Simulation summary

monoclinic BaAgBiSe3(010) surface [P21/m], 6.4 Å slab; SCAN+rVV10; valence band maximum below the vacuum level: 4.76 eV
chalcopyrite CuGaTe2, gallium-site ruthenium (RuGa), 1 in every 10 substituted; r2SCAN; total spin magnetic moment of the cell: 1 μB; largest on-site spin moment: 0.799 μB
CoPt2Cu, (110) slab, thickness ≈ 8 Å; PBEsol; work function φ: 5.22 eV
orthorhombic AgCu2Al(100) surface [Pmmn], 4.3 Å slab; HSE06; calculated band gap: 0.00 eV
rhombohedral GaAl6P2As5 [R3m]; r2SCAN; calculated maximum bandgap in the neighbourhood of the Fermi energy: 1.652 eV; calculated energy gap between occupied and unoccupied states: 1.652 eV
orthorhombic KH8N3 [C2221], neutral vacant hydrogen site (VH) (site 1 of 4), periodic cell with 48 atoms; HSE06; calculated maximum bandgap in the neighbourhood of the Fermi energy: 2.728 eV; calculated energy gap between occupied and unoccupied states: 2.728 eV; total spin magnetic moment of the cell: 1 μB; largest on-site spin moment: 0.293 μB
tetragonal Ba2Zn3Ga4Sn [P-4m2], neutral vacant gallium site (VGa) (site 2 of 3), 30 atoms per supercell, pure elements as reference; r2SCAN+SOC (remark: doubtful: it includes the strain energy of another functional's geometry); E_f: 0.93 eV
orthorhombic Rb2Cu2TiTe4 [C222], copper-site zinc (ZnCu) (site 2 of 2), 1 in every 8 substituted; r2SCAN; total spin magnetic moment of the cell: 1 μB; largest on-site spin moment: 0.539 μB
Mg3IrCu2 [P-3m1], Ni substituting for Cu (site 3 of 3), 1 in 12; SevenNet-l3i5 (machine-learned potential); substitutional energy: -0.11 eV
tetragonal Sr3Zr2RuO9 [P4/mmm]; r2SCAN; density of electronic states g(E) within roughly 0.4 eV on either side of the Fermi level: 0.134 states/eV per atom; spin polarization near E_F: -82.09 %
monoclinic CsClF2(100) surface [C2/m], 12.5 Å slab; r2SCAN; E_vac − E_CBM: 3.02 eV
Cr3Si-type Nb3Al, niobium-site cadmium (CdNb), 1 in every 24 substituted; OFR2 (remark: doubtful: it includes the strain energy of another functional's geometry); substitutional energy: 0.38 eV